HSE run on MgO, gold atom occupying a magnesium lattice site, charge 0, spin 1/2, about D4h symmetry, nucleus: Mg with 6 O at 1.93 to 2.13 Å, 4.3 Å from the atom with the most spin, mean of 2 alike (remark: the isotropic part lacks core polarization) finished: A_iso(²⁵Mg) = 0.59 MHz, ²⁵Mg axial hyperfine parameter b (A∥ = a + 2b) = 0.00 MHz